ScCo2NiB in P4/mmm by DFT-r2SCAN → optical dielectric constant (real part, 633 nm) 3.9, optical dielectric constant (imaginary part, 633 nm) 23